tetragonal ScVSi [P4/nmm] by r2SCAN meta-GGA -> formation energy -0.69 eV/atom
RbIrGe [Cmcm] by r2SCAN meta-GGA -> formation energy -0.34 eV/atom
ErCu2Si2 [I4/mmm] by GGA-PBE -> formation energy -0.58 eV/atom
ThTiF8 [Amm2] by r2SCAN+rVV10 -> formation energy -4.00 eV/atom
monoclinic TiS3 (titanium trisulfide) [P21/m] by vdW-DF-cx -> formation energy -1.10 eV/atom
tetragonal PrMg4Zr [P4/nmm] by r2SCAN meta-GGA -> formation energy -0.04 eV/atom
tetragonal Sc2CO [I41/amd] by HSE06+D3 -> formation energy -2.17 eV/atom
orthorhombic BeO (beryllium oxide) [Pbam] by r2SCAN+rVV10 -> formation energy -3.00 eV/atom; vs observed: BeO (bromellite, P63mc): formation enthalpy = -145.7 kcal/mol
chalcopyrite copper gallium diselenide [I-42d] by r2SCAN+rVV10 -> formation energy -0.56 eV/atom; vs observed: formation enthalpy = -316.6 kJ/mol
orthorhombic Sr4SbCl5 [Immm] by r2SCAN+rVV10 -> formation energy -2.46 eV/atom
tetragonal Pt2ZnGa [P4/mmm] by r2SCAN meta-GGA -> formation energy -0.59 eV/atom
tetragonal Th2O2Te [I4/mmm] by r2SCAN meta-GGA -> formation energy -2.89 eV/atom